Calculated properties

compound	symmetry	case	functional	first-shell F bond distance (max.) [angstrom]	average transverse strain [%]
orthorhombic Cd$_{3}$F$_{2}$Br$_{2}$Cl$_{2}$	Fmmm	[001] axis strained uniaxially by -0.5%	DFT (PBE)	2.156	0.132
monoclinic Zr$_{2}$CoNaF$_{11}$	C2/m	[010] axis strained uniaxially by -2%	DFT (PBEsol)	2.506	0.332